Calculated properties

Calculations on YRh₂Si₄ [Pnma] with DFT (r2SCAN) yield an orbital-resolved DOS at EF for Y 4d (eV⁻¹ per Y atom) of 0.22, an orbital-resolved DOS at EF for Rh 4d (eV⁻¹ per Rh atom) of 0.14 and an orbital-resolved DOS at EF for Si 3p (eV⁻¹ per Si atom) of 0.13.